Computed values

When Au<sub>2</sub>BaSe<sub>2</sub> [I4<sub>1</sub>/amd, #141] is calculated with r2SCAN + spin-orbit coupling, the valence-band spin splitting is 0.00 meV, the valence-band spin-splitting constant is 0.00 eV Å, the spin splitting of the conduction band is 0.00 meV and the conduction-band spin-splitting coefficient α is 0.00 eV Å.
We ran r2SCAN shifted to the HSE06 gap on Ac<sub>3</sub>O<sub>7</sub>Ta [Cmcm, #63] and found that its n<sub>a</sub>(589 nm) is 2.07, its index of refraction along b at a wavelength of 589 nm is 2.05 and its refractive index along the c axis at 589 nm is 2.04.
When Gd<sub>3</sub>NOS<sub>2</sub> [C2/m, #12] is calculated with r2SCAN shifted to the HSE06 gap, the static index of refraction (electronic only) is 2.37, the high-frequency dielectric constant is 5.59, the optical constant n at 589 nm is 2.48, the long-wavelength Δn is 0.032, the Δn at 589 nm is 0.037 and the Abbe no. is 16.
When CsFe<sub>4</sub>HC<sub>13</sub>O<sub>13</sub> [Cc, #9] is calculated with r2SCAN+rVV10, the mean Cs Bader volume is 35.2 Å^3, the mean Fe Bader volume is 9.2 Å^3, the mean H Bader volume is 6.5 Å^3, the mean C Bader volume is 9.6 Å^3 and the mean O Bader volume is 19.4 Å^3.
We ran hybrid DFT (HSE06) on RhF6 [Pnma] and found that its theoretical band-gap energy is 2.8 eV.
When Bi<sub>4</sub>NbTi<sub>4</sub> [I4/m, #87] is calculated with DFT (r2SCAN), the volume magnetization μ<sub>0M</sub> is 0.10 T and the spin polarization of the density of states at the Fermi level is 26 %.
When SC16 ClCu is calculated with DFT (r2SCAN), the average QTAIM charge of Cu is 0.63 e and the average QTAIM charge of Cl is -0.63 e.
We ran DFT (r2SCAN) on Cu<sub>3</sub>Pd<sub>4</sub>Zn [I4/mmm, #139] (remark: metallic, and in good metals electrons carry most of the heat) and found that its bulk modulus divided by modulus of rigidity is 2.96, its longitudinal elastic wave velocity (v<sub>l</sub>) is 4.84 km s⁻¹, its transverse elastic wave velocity v<sub>t</sub> is 2.34 km s⁻¹, its mean acoustic wave velocity is 2.63 km s⁻¹, its Debye temp. is 329 K and its κ<sub>L</sub>,min is 0.94 W/(m K).
We ran DFT (r2SCAN) on O<sub>6</sub>RbTaTe [Imma, #74] and found that its 5p-projected electron count per Te site in the occupied bands is 1.2, its occupied Te 5p band center relative to the valence band maximum is -5.62 eV, its 2p-projected electron count per O site in the occupied bands is 5.0 and its occupied O 2p band center relative to the valence band maximum is -2.23 eV.
We ran r2SCAN+rVV10 on C12H14N4O2 [P21/c] and found that its distance between the nearest carbon and hydrogen atoms is 1.08 Å, its distance between the nearest carbon and oxygen atoms is 1.22 Å and its distance between the nearest carbon and nitrogen atoms is 1.33 Å.
We ran r2SCAN shifted to the HSE06 gap on TlC4O2F2 [P-1] and found that its refractive index at 589 nm nearly normal to the bc plane is 1.73, its n(589 nm) at 14° from the b axis is 1.98 and its 589 nm refractive index for polarization 29° off the c-axis is 2.03.
When C<sub>2</sub>SiSnZr<sub>4</sub> [P-6m2, #187] is calculated with DFT (r2SCAN), the V<sub>zz</sub> at the Sn nucleus is -31.9 ×10²¹ V/m², the asymmetry parameter η of the Sn EFG tensor is 0.00, the V<sub>zz</sub> at the Si nucleus is -8.33 ×10²¹ V/m², the asymmetry parameter η of the Si EFG tensor is 0.00, the V<sub>zz</sub> at the C nucleus is 0.13 ×10²¹ V/m² and the asymmetry parameter η of the C EFG tensor is 0.00.